Calculated properties

According to transition-state theory on optB88-vdW//r²SCAN+rVV10 (no better than guessing on published processes), the initial uptake of HfCl4 after the inhibitor acetic acid (100 Pa; a full layer wherever it stays) on Si(100)-(2×1):H with one H per dimer atom versus amorphous SiO2 with 4.1 OH nm⁻² (10 Pa precursor partial pressure) (remark: r2SCAN+rVV10 missed its lab check on sticking probabilities; first steps on ideal surfaces, not a film's selectivity; one patch of a glass that a learned potential made; the limits are for a further step that takes 1 s or no time; the slab has a lower form; this approach missed its lab check on selectivity; uptake on SiO2 may be too low) has a lower limit of log10 of the uptake rate on H-terminated Si over that on SiO2 (150 °C) of -18.9 and a upper limit of log10 of the uptake rate on H-terminated Si over that on SiO2 (150 °C) of -10.0.